Simulation summary

amorphous InGaZnO4 of low density (4.75 g/cm³), O atom (bonded to 1 In, 1 Ga and 1 Zn; 2.86 Å from the defect) at interstitial H (charge +1; as a hydroxyl; nearest metals Ga at 2.4 Å, In at 2.7 Å, Zn at 2.9 Å, In at 2.9 Å and Zn at 3.2 Å) / r2SCAN meta-GGA (remark: such values missed their lab check; a learned potential made the glass) / quadrupole coupling C_Q of ¹⁷O 5.10 MHz / field-gradient asymmetry η 0.36